| Crystal | Space group | System | Method | Remark | Result |
|---|---|---|---|---|---|
| WAl12 | Im-3, No. 204 | Al(i)^{0} center, 26-atom supercell, Al-rich conditions | PBE | - | ΔE_f 2.09 eV |
| cubic Ag2O | Pn-3m, No. 224 | - | MACE-MPA-0 (machine-learned potential) | - | Voigt–Reuss–Hill shear modulus 3.50 GPa; Young's modulus E in the Hill approximation 10.31 GPa; c11 65.05 GPa; c12 58.58 GPa; c44 3.69 GPa; ν (Hill average) 0.472 |
| ordered Si0.5Ge0.125Sn0.375 | R3m, No. 160 | V(Si)^{0} center (site 3 of 4), 32 atoms per supercell | PBEsol | - | density of electronic states g(E) within roughly 0.4 eV on either side of the Fermi level 0.182 states/eV per atom |
| ZrSiC2 | R3m | (11-20) surface, 4.9 Å film | optB88-vdW | - | calculated electronic band gap 0.00 eV |
| alpha-CdSO4 | - | (100) facet, 16.3 Å thick film | r2SCAN+D3(BJ) | - | EA 4.26 eV |
| W3Ag | Cmmm, No. 65 | (010) facet, 6.6 Å thick film | PBE | doubtful: it includes the strain energy of another functional's geometry | γ_surf 2.36 J/m^2 |
| 3R-MoS2 | R3m | sheet, 5 layers | PBE+D3(BJ) | - | mean distance to the closest neighbouring atom 2.399 Å; out-of-plane distance between the outermost atoms 27.18 Å; mean interlayer spacing ⟨d⟩ 6.013 Å |
| HfSiTe4 | Cmc21, No. 36 | (110) facet, 11.4 Å thick film | PBE | - | ionization potential (IP) 4.70 eV |